{"formula": "tetragonal strontium carbide", "xc": "derived from diffusion Monte Carlo on cohesion (with LDA's fixed nodes) and from the RPA on formation and cohesion (on r2SCAN's orbitals)", "RPA underbinding in the cohesive energy [eV/atom]": 0.30}
{"formula": "KC6O3NH4", "sg": "P21/c", "xc": "HSE06+D3", "formation energy [eV/atom]": -0.33}